Computed values

r2SCAN+U shifted to the HSE06 gap run on Ca2ZrMoO6 (P21/c) finished: calculated absorption onset energy minus bandgap = 0.24 eV, optical absorption edge at 10 μm⁻¹ (direct transitions only) = 2.94 eV, direct absorption coefficient at 589 nm = 4.3 per μm, maximum theoretical PV efficiency for a 0.5-micrometer-thick absorber (direct absorption only) = 14.2 %
r²SCAN run on LiCoAs (P4/nmm) finished: ρλ along the worst axis = 43.2 ×10⁻¹⁶ Ω m²
r2SCAN+U shifted to the HSE06 gap run on Mg2FeTaO6 (P21/m) finished: optical absorption edge at 1 μm⁻¹ (direct transitions only) = 3.88 eV, calculated absorption onset energy minus bandgap = 0.20 eV, optical absorption edge at 10 μm⁻¹ (direct transitions only) = 3.95 eV, direct absorption coefficient at 589 nm = 0.00 per μm, maximum theoretical PV efficiency for a 0.5-micrometer-thick absorber (direct absorption only) = 0.2 %
HSE06 run on Sr2GaTaO6 (I4/m) finished: calculated electronic band gap = 5.69 eV
r²SCAN run on Y4Hf3O12 (P-1) finished: E_form = -3.87 eV per atom
r²SCAN run on Cr2RhPt (I-4m2) finished: absorption cross section per particle volume (C_abs/V) for a small sphere immersed in water, 400 to 700 nm = 12 μm²/μm³, absorption cross section per particle volume (C_abs/V) for a small sphere immersed in water, 700 to 1350 nm = 3.5 μm²/μm³
r²SCAN run on CaMg2Ag (P4/nmm) finished: free-carrier plasma energy without interband screening = 5.70 eV, lowest bulk plasmon energy = 9.38 eV, plasmonic figure of merit −ε′/ε″ at 633 nm = 1.8, α_s (opaque sample) = 17 %, T_vis of a 10 nm film = 39 %, spectral extent of optical hyperbolicity = 0.00 eV
HSE06 run on Cs2Pt3O8 (C2/m) finished: largest magnitude of the magnetisation integrated over one Pt-centred atomic sphere = 0.26 μ_B, largest magnitude of the magnetisation integrated over one O-centred atomic sphere = 0.21 μ_B
HSE06 run on Ca9O2F14 (P-3) finished: calculated electronic band gap = 6.19 eV
r2SCAN+rVV10 run on Tl3Bi2MnSe6 (C2/m) finished: net magnetization = 0.34 μB per atom
r2SCAN+rVV10 run on C16H16O2S (P-1) finished: main component V_zz of the EFG tensor at S = -22.6 ×10²¹ V/m², asymmetry parameter of the electric field gradient at S = 0.85, S NQCC (absolute value) = 37.9 MHz, highest S NQR frequency = 21.1 MHz
r2SCAN+rVV10 run on CoSI (C2/m) finished: electron effective mass in a direction tilted 12 degrees from the c axis = 0.47 m0, electron m* (∥ b) = 0.99 m0, electron effective mass at 12° from the normal to the bc plane = 2.1 m0
r²SCAN run on GdMgGa (P-62m) finished: electron occupation of the 4p subshell per gallium atom = 3.0, normalized first moment of the occupied Ga 4p projected density of states about E_F = -1.85 eV
r²SCAN run on rock salt NaH finished: ∂E_g/∂p = 74.0 meV/GPa, calculated bandgap volume deformation potential α_V = -1.80 eV, calculated volume deformation potential of the minimum direct band gap = -2.28 eV, K = 24.4 GPa [observed: bulk modulus 19 GPa (NaCl)]
r²SCAN run on Y4RuGe8 (Pmm2) finished: main component V_zz of the EFG tensor at Ru = 3.66 ×10²¹ V/m², asymmetry parameter of the electric field gradient at Ru = 0.18, Ru NQCC (absolute value) = 40.7 MHz, highest Ru NQR frequency = 12.1 MHz
HSE06 run on Na2Li2PbO4 (C2/m) finished: calculated electronic band gap = 2.88 eV